{"compound": "PtAuPb2", "space_group": "#51", "method": "PET-OMAD-S (machine-learned potential)", "formation energy [eV/atom]": -0.10}
{"compound": "Na2IrF6", "space_group": "#162", "system": "under biaxial strain of -0.5% in the (0001) plane", "method": "DFT-r2SCAN", "largest spin moment on one atom [μB]": 0.605}
{"compound": "LiScHf2O6", "space_group": "#146", "method": "DFT-PBEsol", "formation energy [eV/atom]": -3.40}
{"compound": "Li4FeP2", "space_group": "#71", "method": "DFT-r2SCAN", "theoretical band gap [eV]": 0.00}